DFT results

compound  case  functional  remark  E_a for diffusion [eV]
one chlorine atom introduced into the amorphous TiN structure  in one cell, at the highest saddle of the easiest endless path, with nearby atoms Ti 2.34, Ti 2.39, Ti 2.44, N 2.55, N 2.60, Ti 2.62, N 2.68, Ti 2.97 Å away, without zero-point energy  PBEsol on rescaled r2SCAN geometries  not checked against measurements; the glass itself settled at a site, which makes this unsure; a most stable site has a host atom moved to another place, and a lower one may have been missed; one hop may have a higher saddle; an unconverged hop may be higher; for H in metallic glasses such barriers are mostly above the measured ones; a learned potential made the glass  3.43
one chlorine atom introduced into the amorphous Ru37Ta37N26 structure  in one cell, at the highest saddle of the easiest endless path, with nearby atoms Ru 2.25, Ru 2.26, Ru 2.33, Ru 2.37, Ru 2.44, Ta 2.47 Å away, without zero-point energy  r2SCAN meta-GGA  not checked against measurements; a site's energy may be too low, if the glass itself settled; a most stable site has a host atom moved to another place, and a lower one may have been missed; an unconverged hop may be higher; for H in metallic glasses such barriers are mostly above the measured ones; a learned potential made the glass  3.55
one bromine atom introduced into the amorphous Ta36Si14N50 structure  in one cell, at the highest saddle of the easiest endless path, with nearby atoms Si 2.23, Si 2.27, Ta 2.72, Ta 2.88, Ta 3.35, Ta 3.38, Ta 3.40 Å away, without zero-point energy  PBEsol on rescaled r2SCAN geometries  not checked against measurements; a most stable site has a host atom moved to another place, and a lower one may have been missed; one hop may have a higher saddle; an unconverged hop may be higher; for H in metallic glasses such barriers are mostly above the measured ones; a learned potential made the glass  4.11
one nitrogen atom introduced into the amorphous Ta50C25N25 structure  single model, transition state limiting the easiest long-range path, neighbours C (1.48 Å), Ta (2.06 Å), Ta (2.06 Å), Ta (2.09 Å), ZPE not included  r2SCAN meta-GGA  not checked against measurements; a cell of the glass isn't fully settled; the settled glass's own saddles weren't calculated, which makes the barrier unsure; a most stable site has a host atom moved to another place, and a lower one may have been missed; exchange with the host's own atoms wasn't searched, and may be easier; for H in metallic glasses such barriers are mostly above the measured ones; a learned potential made the glass  3.50
an extra F atom in amorphous W4N  in one cell, at the highest saddle of the easiest endless path, with nearby atoms W 2.03, W 2.05, W 2.38 Å away, without zero-point energy  PBEsol on rescaled r2SCAN geometries  not checked against measurements; the glass itself settled at a site, which makes this unsure; a most stable site has a host atom moved to another place, and a lower one may have been missed; for H in metallic glasses such barriers are mostly above the measured ones; a learned potential made the glass  2.31
an extra O atom in amorphous Ru46W28N26  mean over cells, without zero-point energy  RPBE on rescaled r2SCAN geometries  not checked against measurements; the glass itself settled at a site, which makes this unsure; a most stable site has a host atom moved to another place, and a lower one may have been missed; leaves out a cell with no converged saddle; for H in metallic glasses such barriers are mostly above the measured ones; a learned potential made the glass  1.99
an extra O atom in amorphous Ti42Si8N50  in one cell, at the highest saddle of the easiest endless path, with nearby atoms Si 1.72, Ti 2.15, Ti 2.19, Ti 2.71 Å away, without zero-point energy  r2SCAN meta-GGA  not checked against measurements; the glass itself settled at a site, which makes this unsure; a saddle's energy may be too low, if the glass itself settled; a most stable site has a host atom moved to another place, and a lower one may have been missed; for H in metallic glasses such barriers are mostly above the measured ones; a learned potential made the glass  3.88
an extra B atom in amorphous TaN  mean over cells, without zero-point energy  r2SCAN meta-GGA  not checked against measurements; the glass itself settled at a site, which makes this unsure; a most stable site has a host atom moved to another place, and a lower one may have been missed; for H in metallic glasses such barriers are mostly above the measured ones; a learned potential made the glass  3.38
one chlorine atom introduced into the amorphous Ru70Ta30 structure  averaged over supercells, no ZPE correction  r2SCAN meta-GGA  not checked against measurements; a most stable site has a host atom moved to another place, and a lower one may have been missed; an unconverged hop may be higher; for H in metallic glasses such barriers are mostly above the measured ones; a learned potential made the glass  1.98
an extra O atom in amorphous TiB2  in one cell, at the highest saddle of the easiest endless path, with nearby atoms B 1.45, Ti 1.95, Ti 2.06, Ti 2.43 Å away, without zero-point energy  PBEsol on rescaled r2SCAN geometries  not checked against measurements; the glass itself settled at a site, which makes this unsure; the glass itself settled at a saddle, which makes this unsure; a most stable site has a host atom moved to another place, and a lower one may have been missed; an unconverged hop may be higher; a lower path may have been missed; for H in metallic glasses such barriers are mostly above the measured ones; a learned potential made the glass  4.51
one carbon atom introduced into the amorphous TiSi structure  averaged over supercells, no ZPE correction  RPBE on rescaled r2SCAN geometries  not checked against measurements; a site's energy may be too low, if the glass itself settled; a most stable site has a host atom moved to another place, and a lower one may have been missed; for H in metallic glasses such barriers are mostly above the measured ones; a learned potential made the glass  2.10